Simulation summary

AlAsBGa₂N₃ in Pm, no. 6 was studied in DFT (r2SCAN), where its average distance from Ga to its 2 nearest neighbors equals 1.979 Å and its average distance from B to its 2 nearest neighbors equals 1.579 Å.
Within hybrid DFT (HSE06), Al₄Ga₂N₃P₃ in Cm, no. 8 is found to have an average distance from Ga to its 2 nearest neighbors of 2.032 Å.